Simulation summary

ordered BaGaAlSe$_{1.5}$S$_{2.5}$ in P1 by DFT (PBEsol) → average electronic part of the relative permittivity 5.315, static refractive index n(0) averaged over directions 2.305